Computed values

| crystal | space group | system | theory | remark | elastic Debye temperature θD [K] |
|---|---|---|---|---|---|
| Ni2BC | Amm2, No. 38 | SL with (m, n) = (1, 1) | PET-OMat-S (machine-learned potential) | - | 480.7 |
| Bi2TaNbO8 | P2, No. 3 | SL with (m, n) = (1, 1) | MACE-MPA-0 (machine-learned potential) | - | 322.6 |
| Ti2W4MnCo | P-4m2, No. 115 | SL with (m, n) = (1, 1) | MACE-MPA-0 (machine-learned potential) | - | 326.2 |
| ZrVPt4Ga2 | P-6m2, No. 187 | SL with (m, n) = (1, 1) | PET-OMat-S (machine-learned potential) | - | 243.8 |
| CuAgO3 | C2, No. 5 | SL with (m, n) = (1, 1) | MACE-MPA-0+D3(BJ) (machine-learned potential) | - | 332.1 |
| Hg2ZnCdS4 | Cm, No. 8 | SL with (m, n) = (1, 1) | Stillinger-Weber (force field) | - | 240.4 |
| CrMoAs4 | P-6m2, No. 187 | SL with (m, n) = (1, 1) | MACE-MPA-0 (machine-learned potential) | doubtful: it relaxed to a cell whose proportions differ from the given one's by over 8% | 267.3 |
| Zr2CoNiGe2 | P21/c | 2 + 2 superlattice | PBEsol | - | 445.9 |